DFT results

| Crystal | Symmetry | System | Theory | Remark | Formation energy ΔEf with the Fermi level at the center of the bandgap [eV] |
|---|---|---|---|---|---|
| CuAu-ordered GaAlN2 | - | magnesium on the gallium site (Mg_Ga), in the growth that favours it most | r²SCAN with HSE06 band edges | further charges may be stable | 0.88 |
| tetragonal Cu3PSe4 | #121 | vacancy on the copper sublattice (V_Cu), site 2a at 0 0 0, in the growth that favours it most | r²SCAN with HSE06 band edges | - | -0.26 |